crystal & symmetry & system & method & result \\
\hline
Hf7SiO16 & P1 & interstitial Fe & r2SCAN, against HSE06's band edges & depth of the donor charge transition level from the CBM 1.66 eV; acceptor level above the VBM 5.16 eV; depth of the defect's deepest level from the nearer band edge 2.69 eV \\
orthorhombic CaTiO3 & - & Pd interstitial (Pd_i) & r2SCAN, against HSE06's band edges & depth of the donor charge transition level from the CBM 0.84 eV; depth of the defect's deepest level from the nearer band edge 1.25 eV \\
Na4AgCl5 & I4/m & interstitial H & r2SCAN+rVV10, against HSE06's band edges & depth of the donor charge transition level from the CBM 2.08 eV; acceptor level above the VBM 2.44 eV; depth of the defect's deepest level from the nearer band edge 2.08 eV; ΔE_form(H_i, q = +1) at the VBM 0.43 eV \\
pre-perovskite PbTiO3 & I4/m & Y substituting for Ti (YTi) & r2SCAN, against HSE06's band edges & depth of the donor charge transition level from the CBM 2.54 eV \\